Simulation summary

According to PBEsol ΔSCF on r²SCAN+rVV10 geometries, a surface Al atom (bonded to 4 O, and to N of the adsorbate; 1.7 Å below the adsorbate-free surface's top heavy atom) beside intact adsorbed ZrCp(NMe2)3 on a-Al2O3 (7.2 OH/nm²) (coverage 0.45 per nm²) (remark: its lab check passed, but had no case like this; one small patch, and a learned potential made the glass; the surface is metastable, as it has a lower form; at best metastable, as a reacted form is lower; a bond of the surface opens) has a core-level Al 2p3/2 binding-energy shift (relative to the substrate's own line) of 0.27 eV.